Simulation summary

Calculations on SnHfO4 (Pmmn, #59) (under 8 GPa pressure) with PBE0@PBE yield a theoretical Eg (direct) of 4.543 eV.
With HSE06@PBE, we obtain for zinc-blende AlAs (F-43m) (-3% biaxial strain in the (001) plane) a theoretical Eg (direct) of 2.948 eV. When unstrained AlAs (F-43m) is measured, the smallest direct gap is 3.1 eV (0 K, at zone centre).
With HSEsol, we obtain for NaHHf2O5 (Cm, #8) a theoretical Eg (direct) of 4.406 eV.
With MS2, we obtain for ZrO2 (zirconium oxide) (P4_2/nmc, #137) (+3% biaxial strain parallel to (110)) a theoretical Eg (direct) of 4.346 eV. As measured, ZrO2 (tetragonal, P42/nmc) has a smallest direct gap of 5.87 eV (film, nanostructure, 5 nm layers in Al2O3 nanolaminate, Al2O3 absorption subtracted, optical transmission and reflection).